## LiCaBi [F-43m]
HSE06@PBE results
calculated smallest direct gap: 2.251 eV

## zinc-blende GaN, at p = 4.5 GPa
LAK results
calculated smallest direct gap: 2.486 eV
observed: GaN (zincblende, F-43m) at ambient pressure: band gap 3.3 eV (0 K)

## InScGa2O6 [R3]
DFT (PBEsol) results
calculated smallest direct gap: 2.912 eV

## BiLi7O6 [R3]
HSEsol results
calculated smallest direct gap: 3.449 eV